First-principles data

r2SCAN+rVV10 predicts that Tl2Cd3Te4 (P-3m1) has a K_0 of 29 GPa. r²SCAN predicts that V4IrGaC2 (P-6m2) has a K_0 of 237 GPa.